Simulation summary

| Crystal | Theory | Remark | Energy change of the surface reaction, each species adsorbed on its own [eV] |
|---|---|---|---|
| decomposition of adsorbed SiCl₂(CH₃)₂ to adsorbed SiCl₂CH₃ and adsorbed CH₃ on the Ru(0001) surface | RPBE//rev-vdW-DF2 | not checked against measurements | -0.89 |